compound & space group & functional & result & experimental value \\
\hline
tetragonal ScRh$_2$Pt & P4/mmm, #123 & r2SCAN & unscreened Drude plasma frequency ħω_p 6.09 eV; minimum Drude plasma frequency over polarization directions 5.97 eV; lowest plasmon excitation energy 9.66 eV; quasi-static Q$_{LSPR}$ (−ε$_1$/ε$_2$) at 633 nm 0.74; opaque-surface solar absorptance α$_{sol}$ 34 %; luminous transmittance of a 10 nm thick film 27 % & - \\
tetragonal Ag$_5$Sb$_4$ & I4/mmm, #139 & r2SCAN & unscreened Drude plasma frequency ħω_p 5.50 eV; minimum Drude plasma frequency over polarization directions 5.16 eV; lowest plasmon excitation energy 13.59 eV; quasi-static Q$_{LSPR}$ (−ε$_1$/ε$_2$) at 633 nm 0.47; opaque-surface solar absorptance α$_{sol}$ 31 %; luminous transmittance of a 10 nm thick film 20 % & - \\
tetragonal CaNi$_2$Al$_2$ & P4/nmm, #129 & r2SCAN & unscreened Drude plasma frequency ħω_p 4.87 eV; minimum Drude plasma frequency over polarization directions 3.87 eV; lowest plasmon excitation energy 13.75 eV; quasi-static Q$_{LSPR}$ (−ε$_1$/ε$_2$) at 633 nm 0.59; opaque-surface solar absorptance α$_{sol}$ 30 %; luminous transmittance of a 10 nm thick film 32 % & - \\
rhombohedral LaY$_2$Cu$_2$Ga$_2$ & R-3m, #166 & r2SCAN & unscreened Drude plasma frequency ħω_p 2.20 eV; minimum Drude plasma frequency over polarization directions 2.08 eV; lowest plasmon excitation energy 12.60 eV; opaque-surface solar absorptance α$_{sol}$ 48 %; luminous transmittance of a 10 nm thick film 29 %; hyperbolic window width 0.00 eV & - \\
tetragonal La$_2$CuIn$_7$ & P4mm, #99 & r2SCAN & unscreened Drude plasma frequency ħω_p 3.32 eV; minimum Drude plasma frequency over polarization directions 2.18 eV; lowest plasmon excitation energy 11.59 eV; quasi-static Q$_{LSPR}$ (−ε$_1$/ε$_2$) at 633 nm 0.18; opaque-surface solar absorptance α$_{sol}$ 35 %; luminous transmittance of a 10 nm thick film 17 % & - \\
YNi2Sn2 & P4/nmm & r2SCAN & unscreened Drude plasma frequency ħω_p 4.86 eV; minimum Drude plasma frequency over polarization directions 4.62 eV; lowest plasmon excitation energy 14.76 eV; quasi-static Q$_{LSPR}$ (−ε$_1$/ε$_2$) at 633 nm 0.10; opaque-surface solar absorptance α$_{sol}$ 44 %; luminous transmittance of a 10 nm thick film 38 % & - \\
tetragonal MoNiPt$_2$ & I4/mmm, #139 & r2SCAN & unscreened Drude plasma frequency ħω_p 4.76 eV; minimum Drude plasma frequency over polarization directions 3.76 eV; opaque-surface solar absorptance α$_{sol}$ 36 %; luminous transmittance of a 10 nm thick film 9 %; hyperbolic window width 0.00 eV; ⟨ε$_2$^inter⟩ (800–2500 nm) 43 & - \\
cubic Cu$_4$Se$_3$ & Fd-3m, #227 & r2SCAN & unscreened Drude plasma frequency ħω_p 2.05 eV; lowest plasmon excitation energy 1.80 eV; optical transparency window width ΔE above the plasmon 0.22 eV; opaque-surface solar absorptance α$_{sol}$ 51 %; luminous transmittance of a 10 nm thick film 74 %; ⟨ε$_2$^inter⟩ (800–2500 nm) 32 & - \\
orthorhombic Ag$_3$Al$_4$ & Imm2, #44 & r2SCAN & unscreened Drude plasma frequency ħω_p 7.64 eV; minimum Drude plasma frequency over polarization directions 7.20 eV; lowest plasmon excitation energy 13.90 eV; quasi-static Q$_{LSPR}$ (−ε$_1$/ε$_2$) at 633 nm 0.79; opaque-surface solar absorptance α$_{sol}$ 19 %; luminous transmittance of a 10 nm thick film 16 % & - \\
tetragonal Hf$_2$FeGa & P4/mmm, #123 & r2SCAN & unscreened Drude plasma frequency ħω_p 2.86 eV; minimum Drude plasma frequency over polarization directions 1.86 eV; lowest plasmon excitation energy 17.57 eV; opaque-surface solar absorptance α$_{sol}$ 46 %; luminous transmittance of a 10 nm thick film 17 %; hyperbolic window width 0.00 eV & - \\
tetragonal Ti$_2$MoGe & P4/mmm, #123 & r2SCAN & unscreened Drude plasma frequency ħω_p 3.61 eV; minimum Drude plasma frequency over polarization directions 3.44 eV; lowest plasmon excitation energy 16.28 eV; opaque-surface solar absorptance α$_{sol}$ 43 %; luminous transmittance of a 10 nm thick film 15 %; hyperbolic window width 0.00 eV & - \\
Sr2Mg12Al7 & P-3 & r2SCAN & unscreened Drude plasma frequency ħω_p 4.71 eV; minimum Drude plasma frequency over polarization directions 3.90 eV; lowest plasmon excitation energy 11.91 eV; quasi-static Q$_{LSPR}$ (−ε$_1$/ε$_2$) at 633 nm 0.66; opaque-surface solar absorptance α$_{sol}$ 26 %; luminous transmittance of a 10 nm thick film 14 % & - \\
monoclinic Sc$_2$IrSi$_3$ & Cm, #8 & r2SCAN & unscreened Drude plasma frequency ħω_p 3.53 eV; minimum Drude plasma frequency over polarization directions 2.96 eV; lowest plasmon excitation energy 18.33 eV; quasi-static Q$_{LSPR}$ (−ε$_1$/ε$_2$) at 633 nm 0.02; opaque-surface solar absorptance α$_{sol}$ 42 %; luminous transmittance of a 10 nm thick film 22 % & - \\
hexagonal Mg$_2$Co$_3$P & P6$_3$/mmc, #194 & r2SCAN & unscreened Drude plasma frequency ħω_p 2.50 eV; minimum Drude plasma frequency over polarization directions 2.36 eV; lowest plasmon excitation energy 17.57 eV; opaque-surface solar absorptance α$_{sol}$ 45 %; luminous transmittance of a 10 nm thick film 22 %; hyperbolic window width 0.00 eV & - \\
tetragonal NiRu$_4$Ir$_4$ & I4/mmm, #139 & r2SCAN & unscreened Drude plasma frequency ħω_p 5.38 eV; minimum Drude plasma frequency over polarization directions 5.00 eV; quasi-static Q$_{LSPR}$ (−ε$_1$/ε$_2$) at 633 nm 0.74; opaque-surface solar absorptance α$_{sol}$ 21 %; luminous transmittance of a 10 nm thick film 9 %; hyperbolic window width 0.00 eV & - \\
Sr2RuGaN & P4/mmm & r2SCAN & unscreened Drude plasma frequency ħω_p 4.56 eV; lowest plasmon excitation energy 8.38 eV; quasi-static Q$_{LSPR}$ (−ε$_1$/ε$_2$) at 633 nm 0.80; opaque-surface solar absorptance α$_{sol}$ 33 %; luminous transmittance of a 10 nm thick film 37 %; hyperbolic window width 0.00 eV & - \\
cementite-type nickel carbide & - & r2SCAN & unscreened Drude plasma frequency ħω_p 3.19 eV; minimum Drude plasma frequency over polarization directions 2.66 eV; lowest plasmon excitation energy 16.73 eV; quasi-static Q$_{LSPR}$ (−ε$_1$/ε$_2$) at 633 nm 0.41; opaque-surface solar absorptance α$_{sol}$ 38 %; luminous transmittance of a 10 nm thick film 28 % & - \\
CaIr2Ge2 & I4/mmm & r2SCAN & unscreened Drude plasma frequency ħω_p 4.34 eV; minimum Drude plasma frequency over polarization directions 3.85 eV; lowest plasmon excitation energy 16.04 eV; opaque-surface solar absorptance α$_{sol}$ 51 %; luminous transmittance of a 10 nm thick film 31 %; hyperbolic window width 0.00 eV & - \\
hexagonal BaIrO$_3$ (barium iridate) & P6$_3$mc, #186 & r2SCAN & unscreened Drude plasma frequency ħω_p 2.75 eV; minimum Drude plasma frequency over polarization directions 0.82 eV; lowest plasmon excitation energy 1.89 eV; interband transition threshold 3.57 eV; optical transparency window width ΔE above the plasmon 1.68 eV; opaque-surface solar absorptance α$_{sol}$ 73 % & - \\
monoclinic Ti$_4$CuSi$_4$ & C2/m, #12 & r2SCAN & unscreened Drude plasma frequency ħω_p 2.85 eV; minimum Drude plasma frequency over polarization directions 2.65 eV; lowest plasmon excitation energy 18.44 eV; opaque-surface solar absorptance α$_{sol}$ 46 %; luminous transmittance of a 10 nm thick film 27 %; hyperbolic window width 0.00 eV & - \\
orthorhombic Pd$_4$SnTe & Cmcm, #63 & r2SCAN & unscreened Drude plasma frequency ħω_p 3.43 eV; minimum Drude plasma frequency over polarization directions 3.23 eV; lowest plasmon excitation energy 12.92 eV; quasi-static Q$_{LSPR}$ (−ε$_1$/ε$_2$) at 633 nm 0.40; opaque-surface solar absorptance α$_{sol}$ 38 %; luminous transmittance of a 10 nm thick film 31 % & - \\
monoclinic AuInBi & C2/m, #12 & r²SCAN+rVV10 & unscreened Drude plasma frequency ħω_p 5.80 eV; minimum Drude plasma frequency over polarization directions 4.73 eV; lowest plasmon excitation energy 12.16 eV; quasi-static Q$_{LSPR}$ (−ε$_1$/ε$_2$) at 633 nm 0.91; opaque-surface solar absorptance α$_{sol}$ 25 %; luminous transmittance of a 10 nm thick film 19 % & - \\
orthorhombic TiNb$_2$Si$_6$ & C222, #21 & r2SCAN & unscreened Drude plasma frequency ħω_p 3.82 eV; minimum Drude plasma frequency over polarization directions 3.46 eV; lowest plasmon excitation energy 20.30 eV; opaque-surface solar absorptance α$_{sol}$ 50 %; luminous transmittance of a 10 nm thick film 18 %; hyperbolic window width 0.00 eV & - \\
tetragonal Zr$_5$SnP$_2$ & I4/mcm, #140 & r2SCAN & unscreened Drude plasma frequency ħω_p 2.37 eV; lowest plasmon excitation energy 17.66 eV; opaque-surface solar absorptance α$_{sol}$ 46 %; luminous transmittance of a 10 nm thick film 30 %; hyperbolic window width 0.00 eV; ⟨ε$_2$^inter⟩ (800–2500 nm) 37 & - \\
Au (gold) & - & r2SCAN & unscreened Drude plasma frequency ħω_p 9.14 eV; interband transition threshold 2.05 eV; quasi-static Q$_{LSPR}$ (−ε$_1$/ε$_2$) at 633 nm 7.0; opaque-surface solar absorptance α$_{sol}$ 20 %; luminous transmittance of a 10 nm thick film 59 %; ⟨ε$_2$^inter⟩ (800–2500 nm) 0.00 & plasma energy = 9 eV (Drude, interband term separate) \\
tetragonal CrMnIr$_2$ & P4/mmm, #123 & r2SCAN & unscreened Drude plasma frequency ħω_p 5.52 eV; minimum Drude plasma frequency over polarization directions 4.93 eV; opaque-surface solar absorptance α$_{sol}$ 37 %; luminous transmittance of a 10 nm thick film 10 %; hyperbolic window width 0.00 eV; ⟨ε$_2$^inter⟩ (800–2500 nm) 35 & - \\
Y2Ir6B & Fm-3m & r2SCAN & unscreened Drude plasma frequency ħω_p 5.60 eV; lowest plasmon excitation energy 13.77 eV; opaque-surface solar absorptance α$_{sol}$ 41 %; luminous transmittance of a 10 nm thick film 27 %; ⟨ε$_2$^inter⟩ (800–2500 nm) 34 & - \\
tetragonal BaNi$_4$As$_3$ & P4/mmm, #123 & r2SCAN & unscreened Drude plasma frequency ħω_p 4.10 eV; minimum Drude plasma frequency over polarization directions 1.73 eV; lowest plasmon excitation energy 13.36 eV; quasi-static Q$_{LSPR}$ (−ε$_1$/ε$_2$) at 633 nm 0.54; opaque-surface solar absorptance α$_{sol}$ 43 %; luminous transmittance of a 10 nm thick film 43 % & - \\
tetragonal CoRh$_4$ZnGa$_2$ & P4/mmm, #123 & r2SCAN & unscreened Drude plasma frequency ħω_p 4.32 eV; minimum Drude plasma frequency over polarization directions 4.13 eV; lowest plasmon excitation energy 19.19 eV; opaque-surface solar absorptance α$_{sol}$ 43 %; luminous transmittance of a 10 nm thick film 20 %; hyperbolic window width 0.00 eV & - \\
Y2AgSi & Amm2 & r2SCAN & unscreened Drude plasma frequency ħω_p 2.58 eV; minimum Drude plasma frequency over polarization directions 1.83 eV; lowest plasmon excitation energy 13.30 eV; quasi-static Q$_{LSPR}$ (−ε$_1$/ε$_2$) at 633 nm 0.02; opaque-surface solar absorptance α$_{sol}$ 50 %; luminous transmittance of a 10 nm thick film 31 % & - \\
orthorhombic Au$_2$PbP$_2$ & Cmcm, #63 & r2SCAN & unscreened Drude plasma frequency ħω_p 5.05 eV; minimum Drude plasma frequency over polarization directions 4.81 eV; lowest plasmon excitation energy 12.52 eV; quasi-static Q$_{LSPR}$ (−ε$_1$/ε$_2$) at 633 nm 0.04; opaque-surface solar absorptance α$_{sol}$ 43 %; luminous transmittance of a 10 nm thick film 33 % & - \\
Ti2Mo4Si5 & Ibam & r2SCAN & unscreened Drude plasma frequency ħω_p 2.59 eV; minimum Drude plasma frequency over polarization directions 1.73 eV; lowest plasmon excitation energy 20.91 eV; opaque-surface solar absorptance α$_{sol}$ 45 %; luminous transmittance of a 10 nm thick film 22 %; hyperbolic window width 0.00 eV & - \\